Calculated properties

* CaBaSiS4 (space group P21/m, no. 11), (001)-oriented surface, top layer Ba, then S, from the bulk band edges: r²SCAN+rVV10 VBM depth below vacuum 3.67 eV
* Mo3BaO10 (space group P21/c, no. 14), (10-1)-oriented surface, top layer 2 O, then O, Mo, MoO, O, half a layer of O, Ba, O, Mo, 2 O, O, 2 O, O and Mo, pattern: 2 of 2 that end so, from the bulk band edges: hybrid DFT (HSE06) VBM depth below vacuum 9.51 eV
* MgBaTe2O7 (space group Ama2, no. 40), (010)-oriented surface, top layer Ba, then 2 O, from the bulk band edges: DFT (r2SCAN) VBM depth below vacuum 5.22 eV
* SiO2 (space group I-43m, no. 217), (100)-oriented surface, top layer half a layer of O, then Si, from the bulk band edges: hybrid DFT (HSE06) VBM depth below vacuum 11.56 eV; vs experiment: SiO2 (amorphous): ionisation energy 9.4 eV
* vacancy-ordered double perovskite Cs2TeCl6 (space group Fm-3m, no. 225), (331)-oriented surface, top layer 2 Cl (out of CsCl3), then CsCl (out of CsCl3) and Te, from the bulk band edges: r²SCAN+rVV10 VBM depth below vacuum 6.54 eV
* PdGeSeS2 (space group C2/m, no. 12), (20-1)-oriented surface, top layer Se, then Pd, from the bulk band edges: r²SCAN+rVV10 VBM depth below vacuum 5.86 eV
* C8H16FeN4Na2O4S2 (space group P21/c), (10-1) surface, ending in 2 H (out of 3 H) over CH, half a plane of H6O4N2, S, CN, C2H, 3 H, Na2Fe, H (out of 3 H) and CH, from the bulk band edges: hybrid DFT (HSE06) VBM depth below vacuum 6.10 eV
* C20H26CoF8N4O10 (space group P-1), (100) surface, ending in H over H (out of OH), C, CH, half a plane of H, N, C (out of CH2), N (out of CN), H, half a plane of C4H4, C (out of CN), 2 H (out of CH2), half a plane of H, H, 2 H, O (out of OH), 2 O and F, from the bulk band edges: r²SCAN+rVV10 VBM depth below vacuum 3.48 eV
* GaNiTa (space group F-43m, no. 216), (100)-oriented surface, top layer TaGa, then Ni, from the bulk band edges: hybrid DFT (HSE06) VBM depth below vacuum 4.73 eV
* delafossite CuAlO2 (space group R-3m), (01-18) surface, ending in O over CuAl, from the bulk band edges: DFT (r2SCAN) VBM depth below vacuum 5.00 eV
* w-BN (space group P63mc), (11-20) surface, ending in BN over BN, from the bulk band edges: DFT (r2SCAN) VBM depth below vacuum 6.70 eV
* defect chalcopyrite Ga2CdSe4, (112)-oriented surface, top layer Se, then 0.5 Se (out of 2 Se) and Se, from the bulk band edges: r²SCAN+rVV10 VBM depth below vacuum 6.72 eV